ordered Zn$_{0.6}$Hg$_{0.4}$S$_{0.8}$Te$_{0.2}$ (Imm2, no. 44) / Stillinger-Weber (force field) (remark: without LO-TO splitting) / highest-frequency Γ mode without LO–TO splitting 442 cm-1
ScMn$_3$Cu$_{12}$ (P4/mmm, no. 123) / MACE-MPA-0 (machine-learned potential) (remark: not the ground state; without LO-TO splitting) / highest-frequency Γ mode without LO–TO splitting 240 cm-1
CaNiCoC$_2$ (I-4m2, no. 119) / DFT (PBEsol) (remark: without LO-TO splitting) / highest-frequency Γ mode without LO–TO splitting 587 cm-1
ordered Hg$_{0.75}$Zn$_{0.25}$S$_{0.25}$Te$_{0.25}$Se$_{0.5}$ (Amm2, no. 38) / Stillinger-Weber (force field) (remark: without LO-TO splitting) / highest-frequency Γ mode without LO–TO splitting 393 cm-1
MnAu$_{14}$Sn (P4/mmm, no. 123) / DFT (PBEsol) (remark: without LO-TO splitting) / highest-frequency Γ mode without LO–TO splitting 164 cm-1
TlRbLa₂O₄ (P6̄m2) / optB88-vdW (remark: without LO-TO splitting) / highest-frequency Γ mode without LO–TO splitting 425 cm-1
MgCdHg2Se4 (P4mm) / PET-MAD-S 1.6 (machine-learned potential) (remark: without LO-TO splitting) / highest-frequency Γ mode without LO–TO splitting 210 cm-1
CaAgAs$_2$ (P4/nmm, no. 129) / HSE06 hybrid DFT (remark: doubtful: it relaxed to a cell whose proportions differ from the given one's by over 8%; without LO-TO splitting) / highest-frequency Γ mode without LO–TO splitting 180 cm-1